First-principles data

1. alpha-alumina (R-3c), diffusion of interstitial Ge, path: the lowest for long-range travel within one plane, charge 0: r2SCAN (remark: not checked against measurements) migration energy barrier 2.02 eV, migration volume (positive if pressure raises the barrier) 5.8 Å3, dE_m/dε for in-plane biaxial strain, (001) plane (ε > 0 in tension) -175 meV/%, minimum strain derivative of the migration barrier over orientations, uniaxial stress along [100] (tensile strain positive) -167 meV/%, largest (most positive) strain coefficient of the migration energy among orientations, under uniaxial tension along [100] 80 meV/%
2. diffusion of the interstitial N along the Σ5 (310)[001] symmetric tilt grain boundary in L12 Al3Sc: PBEsol (remark: not checked against measurements) migration energy along [001] 0.98 eV, migration energy along [1-30] 1.78 eV, lowest-direction migration energy relative to bulk -0.12 eV, migration barrier in the easiest direction minus the bulk's, plus the segregation energy -1.13 eV
3. diamond cubic silicon (Fd-3m), diffusion of interstitial Mn, path: the lowest for long-range travel, charge +1: PBEsol migration energy barrier 0.69 eV
4. TiAl3 (I4/mmm), Pd migration by the vacancy mechanism, on Al's site, paired with a vacancy of Al: RPBE on r2SCAN geometries (remark: not checked against measurements; activation energies built on it missed their lab check) migration barrier within the (001) plane 1.28 eV, Em (3D), upper bound 1.42 eV, highest saddle-point energy for solute jumps, relative to the most stable solute–vacancy pair 1.28 eV
5. AlZr (Cmcm), V_Zr–V_Al complex: RPBE (remark: the same calculation in r2SCAN missed its lab check on diffusion in compounds; a lower path may exist) activation energy for migration along [100] 0.89 eV, sum of defect formation energy and migration barrier along a, stoichiometric crystal at 300 °C 4.95 eV, activation energy for migration along [010] 1.96 eV, activation energy for diffusion along b (formation + migration), stoichiometric crystal at 300 °C 6.02 eV, migration barrier along c 0.95 eV, c-axis diffusion activation energy Q, E_f + Em, stoichiometric composition at 300 °C 5.02 eV
6. the Sc adatom on Si-terminated CrB-type ScSi(110), ideal cut, lowest-energy termination: PBEsol (remark: the same calculation in r2SCAN missed its lab check on pure metals' adatoms; uses lower magnetic states in which it wasn't relaxed; this ideal face wouldn't be stable in equilibrium) migration energy along [001] 1.05 eV, diffusion barrier Em perpendicular to [001] 1.44 eV
7. Si adatom on TiSi2(021) (C49 phase, Si-terminated), ideal bulk termination: RPBE (remark: the same calculation in r2SCAN missed its lab check on pure metals' adatoms; another, rearranged cut of this plane is lower; this ideal face wouldn't be stable in equilibrium) migration energy along [100] 0.38 eV, migration barrier along [100] relative to the lowest metastable state on the path 0.08 eV
8. diffusion of the Al vacancy along the metastable form of the coincidence interface of Al-terminated θ-CuAl2(001) with N-terminated WC-type TaN(0001), matched at 3:15 surface cells, rotated by 15°, TaN strained by 0.1% and -3.7%: RPBE (remark: the same calculation in r2SCAN missed its lab check; an idealized interface; the clean interface may be only metastable; a lower structure may exist) migration energy along [010] 1.46 eV, migration energy along [-100] 1.46 eV, lowest-direction migration energy relative to bulk 0.94 eV, migration barrier in the easiest direction minus the bulk's, plus the segregation energy -0.40 eV
9. bcc tantalum, Ta vacancy migration, path: a nearest-neighbour hop: PBEsol migration energy barrier 0.72 eV
10. ruthenium aluminide (RuAl) (Pm-3m), Ta diffusion via vacancies, replacing aluminum, with an aluminum-site vacancy as its partner: RPBE on r2SCAN geometries (remark: not checked against measurements; activation energies built on it missed their lab check) Em (3D) 3.74 eV, highest saddle-point energy for solute jumps, relative to the most stable solute–vacancy pair 3.74 eV
11. tantalum hemicarbide (Ta2C) (P-3m1), diffusion of interstitial Al: r2SCAN (remark: not checked against measurements) migration barrier within the (001) plane 3.53 eV, Em (3D), upper bound 4.22 eV, formation energy of the highest transition state for Al migration, referenced to bulk Al 9.13 eV
12. ZrC (Fm-3m), Cu migration by the vacancy mechanism, on Zr's site, paired with a vacancy of Zr: PBEsol on r2SCAN geometries (remark: not checked against measurements; a lower path may be missing; activation energies built on it missed their lab check) Em (3D) 4.65 eV, highest saddle-point energy for solute jumps, relative to the most stable solute–vacancy pair 2.43 eV